Computed values

*Ta(CH3)3Cl2 + *AlH3 → *Ta(CH3)3Cl + *AlH3Cl on Al-terminated Al3Ta(110) by rev-vdW-DF2 (remark: a lower path, on which other bonds change too, may exist) => Ta-Cl distance in the transition state (breaking bond) 2.72 Å, Cl-Al distance in the transition state (forming bond) 2.79 Å, magnitude of the transition state's imaginary frequency (rigid slab) 50 cm-1, net Bader charge on the adsorbate in the transition state -1.29 e, zero-point correction to the forward barrier -0.05 eV